PdPtSi (No. 129) by DFT-HSE06 → theoretical band gap 0.0 eV